{"compound": "SiO2 film on Si3N4", "system": "interstitial Si (charge +2; 6.8 Å into the amorphous Si3N4 from the interface; nearest its centre are Si at 0.0 Å, N at 1.7 Å and N at 1.7 Å) in a stack", "method": "PBEsol on HSE06 geometries", "remark": "atoms' shifts narrowly missed their lab check; one small model of the interface; includes a wider rearrangement of the stack; a bond of the stack has broken", "initial-state shift in the 1s binding energy of one nitrogen atom caused by the defect centered 2.8 Å away [eV]": 0.96, "initial-state shift in the 2p binding energy of one silicon atom caused by the defect centered 2.9 Å away [eV]": 0.31, "initial-state Si 2p core-level shift (CLS) in binding energy due to the defect for a single atom at 3.0 Å from its centre (lower in value of 2 inequivalent sites there) [eV]": -0.06, "defect-induced Si 2p core-level binding energy shift (initial-state approximation, single atom at 3.0 Å from the defect centre, higher-valued of 2 groups there) [eV]": 0.85, "initial-state Si 2p core-level shift (CLS) in binding energy due to the defect for a single atom at 3.1 Å from its centre (lower in value of 2 inequivalent sites there) [eV]": 0.16, "defect-induced Si 2p core-level binding energy shift (initial-state approximation, single atom at 3.1 Å from the defect centre, higher-valued of 2 groups there) [eV]": 0.85}